Task: estimate the r²SCAN+U result for Ba4CaCu2Fe4F28 [C2].
Answer: distance to the convex hull 48 meV per atom and volumetric mass density 4.49 g/cm3